At the HSE06 level, SnZn3K2P4 (Cm) shows a calculated band gap E_g of 0.83 eV.
At the HSE06 level, Mg2NaKH2F4 (Cmmm) shows a calculated band gap E_g of 6.95 eV.
At the r²SCAN+rVV10 level, BeInAsTe (P3m1) shows a calculated density of 5.32 g/cm³ and a cohesive energy (E_coh) of 3.40 eV atom⁻¹.
At the r²SCAN+rVV10 level, ZrPo3 (P2_1/m) shows a compression modulus of 35 GPa.
According to r²SCAN+rVV10, ZnCdSeS (P3m1) has a total magnetic moment per atom of 0.00 μ_B/atom.
According to r2SCAN, A15 Ta3Ge(310) surface has a specific surface energy of 2.34 J/m2.
According to r2SCAN, ZnHgSi2As4(105) surface (I-42m) has a specific surface energy of 0.64 J/m2.
According to rev-vdW-DF2, BaPtC4N4 (P4/mcc) has a calculated density of 3.45 g/cm³ and an E_hull (compound itself excluded from the hull) of 156 meV/atom.